corundum (alumina), F substitutional on O neighboring a Hf substitutional on Al, charge -1, spin 1/2, about C1 symmetry, nucleus: Hf with 5 O at 2.05 to 2.37 Å and 1 F at 2.11 Å, part of the defect and with the most spin
functional: HSE06 hybrid DFT
atomic spin population (Voronoi partitioning): 0.508 electrons
s-orbital spin population in the atom's PAW sphere: 0.004 electrons
atomic p spin population ρp (PAW sphere): 0.010 electrons
atomic d spin population ρd (PAW sphere): 0.422 electrons

zinc-blende Si₀.₅Ge₀.₅, Sn substitutional on Ge neighboring interstitial H, an ordered alloy, charge 0, spin 1/2, about C3v symmetry, nucleus: H with 1 Si at 1.56 Å, part of the defect, 4.41 Å from the atom with the most spin
functional: r2SCAN on HSE06 geometries
remark: this charge is never the stable one; sensitive to the k-mesh
atomic spin population (Voronoi partitioning): 0.047 electrons

rutile tin dioxide in P4₂/mnm, #136, F substitutional on O neighboring a Zn substitutional on Sn, charge 0, spin 1/2, about Cs symmetry, nucleus: Sn with 6 O at 1.99 to 2.16 Å, 2.16 Å from the atom with the most spin
functional: HSE06 hybrid DFT
atomic spin population (Voronoi partitioning): -0.006 electrons
s-orbital spin population in the atom's PAW sphere: -0.003 electrons
atomic p spin population ρp (PAW sphere): -0.007 electrons
atomic d spin population ρd (PAW sphere): -0.002 electrons
f-projected spin magnetization within the atom's PAW sphere: 0.001 electrons

4H-silicon carbide in P6₃mc, #186, C antisite on the Si site neighboring a Mg substitutional on Si, 4H polytype, charge +1, spin 3/2, on the hexagonal site of Si and the quasi-cubic site of Si, about Cs symmetry, nucleus: Mg with 4 C at 2.13 to 2.24 Å, part of the defect, 3.02 Å from the atom with the most spin
functional: DD-PBE0 on HSE06 geometries
atomic spin population (Voronoi partitioning): 0.094 electrons

alpha-quartz silica in P3₂21, #154, S substitutional on O neighboring a Sn substitutional on Si, charge +3, spin 1/2, about C1 symmetry, nucleus: S with 2 O at 1.55 Å, part of the defect and with the most spin
functional: r2SCAN on HSE06 geometries
atomic spin population (Voronoi partitioning): 0.619 electrons

monoclinic hafnium oxide in P2₁/c, #14, Nb substitutional on Hf neighboring a vacancy on the O sublattice, charge +2, spin 1/2, on the O site with 3 Hf at a mean 2.08 Å, about C1 symmetry, nucleus: Hf with 7 O at 2.04 to 2.30 Å, 3.48 Å from the atom with the most spin
functional: HSE06 hybrid DFT
atomic spin population (Voronoi partitioning): 0.004 electrons
s-orbital spin population in the atom's PAW sphere: 0.001 electrons
atomic d spin population ρd (PAW sphere): 0.002 electrons

HfZrO4 in Pc, C on O's site next to N on O's site, polar orthorhombic phase, Hf and Zr in alternate (001) planes, charge 0, spin 1/2, on the O site with 2 Hf and 2 Zr at a mean 2.19 Å and the O site with 2 Hf and 2 Zr at a mean 2.19 Å, about C1 symmetry, nucleus: Hf with 6 O at 2.02 to 2.26 Å and 1 N at 2.56 Å, 3.6 Å from the atom with the most spin
functional: r2SCAN on HSE06 geometries
atomic spin population (Voronoi partitioning): 0.023 electrons

cubic yttrium oxide, interstitial H neighboring interstitial H, charge -1, spin 1/2, about C3 symmetry, nucleus: Y with 6 O at 2.25 to 2.34 Å, 4.44 Å from the atom with the most spin, mean of 3 alike
functional: r2SCAN on HSE06 geometries
remark: this charge is never the stable one
atomic spin population (Voronoi partitioning): 0.001 electrons

orthorhombic Si₂N₂O (disilicon dinitride oxide) in Cmc2₁, #36, Co substitutional on Si, charge +1, spin 3, about C1 symmetry, nucleus: Si with 1 O at 1.61 Å and 3 N at 1.71 to 1.75 Å, 3.09 Å from the atom with the most spin
functional: HSE06 hybrid DFT
atomic spin population (Voronoi partitioning): 0.008 electrons
s-orbital spin population in the atom's PAW sphere: -0.002 electrons
atomic p spin population ρp (PAW sphere): -0.005 electrons
atomic d spin population ρd (PAW sphere): 0.007 electrons

baddeleyite (zirconia), F substitutional on O neighboring a F substitutional on O, charge +1, spin 1/2, on the O site with 3 Zr at a mean 2.09 Å and the O site with 3 Zr at a mean 2.09 Å, about C1 symmetry, nucleus: Zr with 7 O at 2.07 to 2.30 Å, 3.33 Å from the atom with the most spin
functional: DD-PBE0 on HSE06 geometries
atomic spin population (Voronoi partitioning): 0.045 electrons

InP (indium phosphide), In antisite on the P site, charge +2, spin 1, about C3v symmetry, nucleus: P with 4 In at 2.54 to 2.55 Å, 8.39 Å from the atom with the most spin, mean of 6 alike
functional: DD-PBE0 on HSE06 geometries
remark: the ground state is unsure
atomic spin population (Voronoi partitioning): 0.015 electrons

β-Ga2O3 in C2/m, Be on Ga's site next to Cl on O's site, charge +1, spin 1/2, on the Ga site with 4 O at a mean 1.84 Å and the O site with 3 Ga at a mean 1.91 Å, about C1 symmetry, nucleus: Ga with 6 O at 1.91 to 2.10 Å, 2.1 Å from the atom with the most spin
functional: DD-PBE0 on HSE06 geometries
atomic spin population (Voronoi partitioning): -0.005 electrons

GaN (gallium nitride), Nb substitutional on Ga, charge 0, spin 1, about C3v symmetry, nucleus: Nb with 4 N at 2.06 to 2.16 Å, part of the defect and with the most spin
functional: r2SCAN on HSE06 geometries
atomic spin population (Voronoi partitioning): 1.469 electrons

zinc-blende GaAs in F-43m, Te on As's site next to a vacancy of Ga, charge -1, spin 1/2, about Cs symmetry, nucleus: Te with 3 Ga at 2.63 to 2.65 Å, part of the defect, 3.71 Å from the atom with the most spin
functional: PBEsol on HSE06 geometries
remark: sensitive to the k-mesh
atomic spin population (Voronoi partitioning): 0.010 electrons

Ge (germanium), N-vacancy complex, at the measured lattice, charge 0, spin 1/2, about Cs symmetry, nucleus: Ge with 4 Ge at 2.44 to 2.48 Å, 5.86 Å from the atom with the most spin, mean of 2 alike
functional: HSE06 hybrid DFT
remark: probably depends on the cell's size; sensitive to the k-mesh
atomic spin population (Voronoi partitioning): 0.038 electrons
s-orbital spin population in the atom's PAW sphere: 0.004 electrons
atomic p spin population ρp (PAW sphere): 0.021 electrons

beta-silicon nitride, C substitutional on N neighboring a Mg substitutional on Si, charge 0, spin 1/2, on the N site with 3 Si at a mean 1.73 Å, about C1 symmetry, nucleus: Si with 4 N at 1.63 to 1.99 Å, 2.9 Å from the atom with the most spin
functional: PBEsol on HSE06 geometries
atomic spin population (Voronoi partitioning): 0.022 electrons

Si (silicon), Pt at a substitutional site neighboring Sb at a substitutional site, charge 0, spin 1/2, about Cs symmetry, nucleus: Si with 1 Pt at 2.33 Å and 3 Si at 2.33 to 2.36 Å, 2.33 Å from the atom with the most spin
functional: PBEsol on HSE06 geometries
atomic spin population (Voronoi partitioning): 0.159 electrons

wurtzite AlN in P63mc, Cd on Al's site, charge 0, spin 1/2, about C3v symmetry, nucleus: Cd with 4 N at 2.12 to 2.26 Å, part of the defect, 2.26 Å from the atom with the most spin
functional: DD-PBE0 on HSE06 geometries
atomic spin population (Voronoi partitioning): 0.053 electrons

diamond (carbon), Ni at a substitutional site, charge +1, spin 1/2, about C2v symmetry, nucleus: C with 4 C at 1.47 to 1.55 Å, 2.59 Å from the atom with the most spin, mean of 2 alike
functional: r2SCAN on HSE06 geometries
atomic spin population (Voronoi partitioning): 0.011 electrons

zinc-blende GaP in F-43m, Au on Ga's site, charge -1, spin 1/2, about Cs symmetry, nucleus: Au with 4 P at 2.40 to 2.42 Å, part of the defect, 2.42 Å from the atom with the most spin
functional: DD-PBE0 on HSE06 geometries
atomic spin population (Voronoi partitioning): 0.213 electrons

ZrSiO4 in I41/amd, vacancy of O next to a vacancy of O, charge -1, spin 1/2, about C2 symmetry, nucleus: Si with 3 O at 1.68 to 1.69 Å, 3.32 Å from the atom with the most spin, mean of 2 alike
functional: HSE06 hybrid DFT
remark: this charge is never the stable one
atomic spin population (Voronoi partitioning): 0.010 electrons
s-orbital spin population in the atom's PAW sphere: -0.005 electrons
atomic p spin population ρp (PAW sphere): -0.003 electrons
atomic d spin population ρd (PAW sphere): 0.001 electrons

cubic BN (boron nitride) in F4̄3m, #216, Ni substitutional on B, charge -1, spin 1, about Cs symmetry, nucleus: Ni with 4 N at 1.81 to 1.82 Å, part of the defect and with the most spin
functional: DD-PBE0 on HSE06 geometries
atomic spin population (Voronoi partitioning): 1.522 electrons

HfSiO4 in I41/amd, La on Hf's site next to interstitial H, charge +1, spin 1/2, about C1 symmetry, nucleus: Si with 4 O at 1.61 to 1.66 Å, 2.83 Å from the atom with the most spin
functional: r2SCAN on HSE06 geometries
remark: the defect's images may have set the spin's place
atomic spin population (Voronoi partitioning): -0.004 electrons

rutile GeO2 in P42/mnm, Hg on Ge's site, charge +1, spin 1/2, about D2h symmetry, nucleus: Hg with 6 O at 2.00 to 2.08 Å, part of the defect and with the most spin
functional: HSE06 hybrid DFT
atomic spin population (Voronoi partitioning): 0.234 electrons
s-orbital spin population in the atom's PAW sphere: -0.015 electrons
atomic p spin population ρp (PAW sphere): -0.020 electrons
atomic d spin population ρd (PAW sphere): 0.256 electrons